Calculated properties

With r2SCAN+rVV10, we obtain for the etch step H(g) → H (on the site's neighbour Ge), with the surface's Ge-Ge parted (the first reaction of H• near the Ge-Ge back bond of (*Ge)3GeH) on Ge(111), with one H on each top Ge atom (1.25 nm² cell) (remark: not checked against measurements) an energy of the product state with respect to the non-interacting reactants of -0.74 eV. With rev-vdW-DF2, we obtain for the elementary step CH$_{3}$CH$_{2}$OH* → CH$_{2}$CH$_{2}$OH* + H* on the Ru(0001) surface precovered by 3.1 Me-amd nm⁻² (1.59 nm² cell, Me-amd: N,N'-dimethylacetamidinate) (remark: not checked against measurements) a Δ$_{r}$E for separately adsorbed species of 0.49 eV. With RPBE//rev-vdW-DF2, we obtain for the reaction TaCpN* + H* → TaN* + CpH* on N-terminated ε-TaN(10-11) (remark: this method puts whole depositions too far uphill) a Δ$_{r}$E for separately adsorbed species of 1.63 eV. Calculations on Cl abstraction by adsorbed Al(CH$_{3}$CH(CH$_{2}$)CH$_{3}$)2 from CuCl* to form Al(CH$_{3}$CH(CH$_{2}$)CH$_{3}$)2Cl* and Cu* over θ phase CuAl$_{2}$(101) terminated by Al and Cu with RPBE//rev-vdW-DF2 (remark: this method puts whole depositions too far uphill) yield a Δ$_{r}$E for separately adsorbed species of -0.21 eV.